DFT-r2SCAN run on WSnO4 in Pnma, (001) surface finished: γ_surf = 0.13 J/m²
r2SCAN+rVV10 run on half-Heusler SnPtZr finished: formation energy = -1.15 eV per atom
DFT-HSE06 run on Sr3Ge7Si5O27 in P1 finished: calculated E_gap = 5.63 eV
DFT-r2SCAN run on Rh9Er2B6 in P6/mmm (remark: 4f moments left out) finished: magnetic moment per atom = 0.00 μB per atom